First-principles data

With PBEsol, we obtain for tetragonal NbPt6Ga (P4/mmm) a formation energy from the elements of -0.6 eV atom⁻¹.
With MACE-MPA-0 (machine-learned potential), we obtain for tetragonal HfMoN2 (P4/mmm) a formation energy from the elements of -1.0 eV atom⁻¹.
Calculations on orthorhombic Au3Li4 (Immm) with r2SCAN yield a formation energy from the elements of -0.5 eV atom⁻¹.
Calculations on rhombohedral CaBi2TiO6 (R3) with PBEsol yield a formation energy from the elements of -2.2 eV atom⁻¹.
Calculations on rhombohedral YPt2NiGa4 (R-3m) with PBEsol yield a formation energy from the elements of -0.7 eV atom⁻¹.
With r2SCAN, we obtain for rhombohedral MgAlInHfO6 (R3) a formation energy from the elements of -3.0 eV atom⁻¹.
With PET-OMat-S (machine-learned potential), we obtain for trigonal LuScS2 (P-3m1) a formation energy from the elements of -1.9 eV atom⁻¹.
Calculations on BaRhCoSn2 (P4/nmm) with LDA (remark: doubtful: it includes the strain energy of another functional's geometry) yield a formation energy from the elements of -0.4 eV atom⁻¹.
Calculations on orthorhombic Ru2CoAgAl6 (Amm2) with r2SCAN+rVV10 yield a formation energy from the elements of -0.4 eV atom⁻¹.
With PBEsol, we obtain for trigonal Cr3Co4Sn2 (P-3m1) (remark: not the ground state) a formation energy from the elements of 0.1 eV atom⁻¹.
Calculations on monoclinic YScN2 (C2/m) with LDA yield a formation energy from the elements of -2.4 eV atom⁻¹.
Calculations on cubic MgCo2Si (Fm-3m) with RPA@PBEsol (remark: doubtful: it includes the strain energy of another functional's geometry) yield a formation energy from the elements of -0.2 eV atom⁻¹.